Calculations on the initial uptake of tetrakis(dimethylamido)hafnium after the inhibitor 3-hexyne (100 Pa; a full layer wherever it stays) on bare W(110) vs. methylated a-SiO2 as a SiOCH model (2.8 nm⁻² Si-CH3, 1.4 nm⁻² OH) (precursor gas at 10 Pa) with transition-state theory on rev-vdW-DF2//r2SCAN+rVV10 (no better than guessing on published processes) (remark: this method missed its lab check on sticking probabilities; first steps on ideal surfaces, not a film's selectivity; one patch of a glass that a learned potential made; the slab may have a lower form; this approach missed its lab check on selectivity; uptake on SiOCH may be too high; uptake on W(110) is rough) yield a log10 of the uptake rate on W(110) over that on SiOCH (150 °C) of -23.7, a log10 of the uptake rate on W(110) over that on SiOCH (250 °C) of -21.2 and a log10 of the uptake rate on W(110) over that on SiOCH (350 °C) of -19.5.